Crystal, Symmetry, Case, Theory, Remark, Result
GaAlSb2, P-4m2, -, "PBEsol, with HSE06's band energies", -, "weighted electron mobility, the mobility times the density-of-states mass to the power 3/2 480 cm²/(V s); electron mobility along c, where the crystal is tetragonal, trigonal or hexagonal 4100 cm²/(V s)"
ScMgB4, Immm, -, DFT (r2SCAN), -, energy of formation -0.54 eV per atom
PtIn2Se4, I4/m, -, r²SCAN+rVV10, -, energy of formation -0.57 eV per atom
HfB12, Fm-3m, -, "Eliashberg theory (on r²SCAN's linear response, with PBEsol's spin-orbit correction)", -, "coherence length without defects in r2SCAN, with any correction for spin-orbit coupling 121 nm; product of λ and the phonons' mean square energy in r2SCAN, with any correction for spin-orbit coupling 1319 meV²; logarithmic mean energy of the phonons that couple 11.1 meV"
MgNb2O4, R3m, -, r²SCAN+rVV10, -, volume 10.9 Å³ per atom
Nd5Bi3, P63/mcm, -, r²SCAN+rVV10, 4f levels left out, computed band gap 0.00 eV
Sr3LaO4, Pm-3m, "wavelength: 555, thickness: 200", "PBEsol, from the optical spectrum", -, plasma energy of the free electrons 3.78 eV
Ge31Si, R-3m, -, DFT (r2SCAN), -, energy of formation 0.00 eV per atom